First-principles data

rSCAN predicts that CuAu3I4 (space group P-43m) has a formation energy referenced to the F-43m phases of CuI and AuI of 3.316 meV atom⁻¹.
DFT (LDA) gives AuCuI2 (space group P-4m2) (remark: doubtful: it includes the strain energy of another functional's geometry) a formation energy referenced to the F-43m phases of CuI and AuI of 3.055 meV atom⁻¹.